First-principles data

crystal; symmetry; system; experiment; method; remark; EA [eV]
GaN; -; film, in (001) orientation,, approx. thickness 8 Å, Al instead of the outermost Ga; -; RPBE; -; 2.41
Y2O3; R-3c; (0001) surface, 5.1 Å film; Y2O3 (Ia-3): electron affinity = 1.84 eV; HSE06@PBE; -; 1.09
rhombohedral WSSe; R3m; two-dimensional (2D) nanosheet, 3L; -; SCAN; doubtful; 5.25
MgSnO3; -; (0001) film, about 10 Å thick, with Cd for the outermost Mg; -; HSEsol; -; 3.33
GeSi2; P3m1; (11-20) surface, 3.9 Å film, hydrogen-capped; -; rSCAN; -; 2.85
orthorhombic HfSiO4; Pmn21; (1 0 0) slab, film thickness 6.0 Å; -; PBEsol; -; 3.19
Bi3SbSe3Te3; Pm; sheet, 1 layer; -; LDA; -; 4.96
CdBiO2Br; P21/m; (010) surface, 8.4 Å film; -; PBE; -; 3.40
Sc2F3Br3; -; selenium atom occupying a bromine lattice site in a sheet, site fraction 1/12; -; PBE; doubtful; 5.19
diamond cubic Si; -; (1 1 1) slab, H-passivated thin film, t = 15.7 Å; -; PBE; -; 3.84
monoclinic BiSb3Se2Te4; Pm; two-dimensional (2D) nanosheet, number of layers: 1; -; PBE+D3; doubtful; 3.24
trigonal SnSi2Ge3; P3m1; (11-20) slab, H-passivated thin film, t = 8.2 Å; -; PBEsol; -; 3.18
Zn2CdO3; Cmc21; (100) surface, 5.1 Å film; -; BLYP+D3(BJ); -; 4.28
tetragonal Na4H3F; P4/mmm; (1 1 0) slab, film thickness 7.2 Å; -; LDA; -; 1.24
GeSi3; P2/m; (100) surface, 19.2 Å film, hydrogen-capped; -; HSE06@PBE; -; 3.62
SiS2; -; (110) film, about 14 Å thick, with O for the outermost S; -; PBE; -; 4.38
InGaAlAs3; P3m1; (11-20) surface, 4.1 Å film; -; revTPSS; -; 3.61
Ga3AsN2; Cmc21; (110) surface, 10.3 Å film; -; PBEsol; -; 4.25
trigonal HgZnSeTe; P3m1; (11-20) slab, film thickness 6.5 Å; -; PBEsol+D3(BJ); -; 4.18
CaZn2P2; P-3m1; (11-20) surface, 4.0 Å film; -; r2SCAN; -; 2.72
orthorhombic In2GaNAs2; Imm2; (1 0 0) slab, film thickness 5.8 Å; -; PBEsol; -; 4.29
tetragonal ZrO2; P42/nmc; (1 0 0) slab, film thickness 14.3 Å; ZrO2 (phase not stated): electron affinity = 2.5 eV; PBE0@PBE; -; 1.17
MoTe2; -; two-dimensional (2D) nanosheet; -; PBE; -; 3.78
monoclinic ScGaO3; C2/m; (1 0 0) slab, film thickness 12.5 Å; -; LDA; -; 3.43
InAs; -; film, in (110) orientation,, approx. thickness 13 Å, P instead of the outermost As; -; r2SCAN+D3(BJ)-ATM; -; 4.44
In3Ga3Se4Te2; -; two-dimensional (2D) nanosheet; -; PBE0@PBE; -; 3.52
wurtzite CdO; P63mc; (11-20) surface, 7.3 Å film; -; r2SCAN+D4; -; 5.12
trigonal Na3ClI2; P-3m1; (11-20) slab, film thickness 8.8 Å; -; PBE; -; 2.41
rhombohedral In4GaSb5; R3m; (11-20) slab, film thickness 9.3 Å; -; PBE+D3(BJ); -; 3.90
orthorhombic MgZnTe2; Pmc21; (1 1 0) slab, film thickness 11.6 Å; -; PBE; -; 3.55
orthorhombic Ta2AsP; Imm2; (0 1 0) slab, film thickness 3.4 Å; -; r2SCAN; -; 4.81
GaCl2; Pnna; (001) surface, 14.2 Å film; -; HSE06@PBE; -; 2.94